{"formula": "Zr6AuSn intermetallic", "sg": "Pm-3", "case": "substitutional In impurity at the Sn site, substitution level 1/4", "xc": "DFT-PBEsol", "near-Fermi-level density of states (DOS, window half-width ≈ 0.4 eV) [states/eV per atom]": 0.837}